Calculated properties

crystal; theory; calculated band gap [eV]
ilmenite-type ZnGeO3; rev-vdW-DF2; 2.28
cotunnite-type ThS2; HSE06; 1.76